DFT results

- LiF (100) surface, ligand transfer F* + TiCl4 → Cl* + TiFCl3, which hands Cl to a top Li atom (originally bonded to 5 F), surface unit cell of 1.18 nm²: r2SCAN+rVV10 (remark: the saddle covers only part of the step) QTAIM charge of the reacting Li atom in the transition state 0.91 e, QTAIM charge of the reacting F atom in the transition state -0.91 e, QTAIM charge of the reacting Ti atom in the transition state 2.05 e, QTAIM charge of the reacting Cl atom in the transition state -0.52 e